At the vdW-DF-C09 level, orthorhombic cobalt nickel indium antimonide (CoNiInSb) (space group Pmn2_1) shows a heat of formation of 0.02 eV/atom. At the rev-vdW-DF2 level, trigonal WNbSe2S2 (space group P3m1) (superlattice with a 4 + 4 repeat) shows a heat of formation of -0.88 eV/atom. At the DFT-PBEsol level, MnAsTe2 (space group R-3m) (2 + 2 superlattice) shows a heat of formation of 0.10 eV/atom. According to DFT-HSE06, SrCaO2 (space group R-3m) (1 + 1 superlattice) has a heat of formation of -2.89 eV/atom. At the DFT (LDA) level, monoclinic AgAlGaS3Br (space group Cm) (superlattice with a 1 + 1 repeat) (remark: doubtful: it includes the strain energy of another functional's geometry) shows a heat of formation of -0.84 eV/atom. According to OFR2, cubic V6GaIr intermetallic (space group F4_132) (superlattice with a 2 + 2 repeat) (remark: doubtful: it includes the strain energy of another functional's geometry) has a heat of formation of -0.38 eV/atom. At the BEEF-vdW level, monoclinic Sn3Pb3SeSTe4 (space group Pm) (superlattice with a 1 + 1 repeat) shows a heat of formation of -0.41 eV/atom. At the DFT-r2SCAN level, rhombohedral Ga2AsSb (space group R-3m) (remark: doubtful: it includes the strain energy of another functional's geometry) shows a heat of formation of 0.01 eV/atom. According to SevenNet-0 (machine-learned potential), hexagonal Cu3Sn intermetallic (space group P6_3/mmc) has a heat of formation of -0.01 eV/atom. In the lab, Cu3Sn (phase not stated) shows a formation enthalpy of -8 kcal/mol. At the r²SCAN+rVV10 level, trigonal rhenium tungsten telluride (ReWTe4) (space group P-3m1) (superlattice with a 2 + 2 repeat) shows a heat of formation of 0.04 eV/atom. According to DFT-HSE06, tetragonal MoFeIr2 intermetallic (space group P4/mmm) has a heat of formation of 0.16 eV/atom. At the DFT-r2SCAN level, Lu6InPbC2 (space group P4/mmm) (1 + 1 superlattice) shows a heat of formation of -0.74 eV/atom. According to r²SCAN+rVV10, orthorhombic sodium metasilicate (space group Cmc2_1) has a heat of formation of -2.63 eV/atom. Experiment gives Na2SiO3 (Cmc21) a formation enthalpy of -1518.8 kJ/mol (298 K). According to DFT-PBEsol, orthorhombic Zr2InGa intermetallic (space group Cmmm) has a heat of formation of -0.44 eV/atom. According to optPBE-vdW, rhombohedral Pt6AlGa intermetallic (space group R-3m) (superlattice with a 2 + 2 repeat) (remark: doubtful: it includes the strain energy of another functional's geometry) has a heat of formation of -0.52 eV/atom. At the DFT-PBEsol level, tetragonal CaYSeS (space group P4/mmm) (superlattice with a 1 + 1 repeat) shows a heat of formation of -2.04 eV/atom.